Simulation summary

compound  system  theory  remark  s contribution to the local spin moment in the PAW sphere [electrons]
a-InGaZnO4 (cooling rate 3 K/ps)  H atom (neighbours Zn at 1.52 Å (which has 3 O), Zn at 2.11 Å (4 O); nearest O at 2.14 and 2.54 Å) at an O vacancy with one H 2.8 Å away (charge 0; as H on metal; the missing O was bonded to 1 Ga and 3 Zn; the metals nearest to the vacant site are Zn at 1.9 Å, In at 2.2 Å, Zn at 2.6 Å, Zn at 2.7 Å and Zn at 3.1 Å)  LAK on r2SCAN geometries  a learned potential made the glass; it may ionize in a larger cell; this form is never the stable one in HSE06  0.010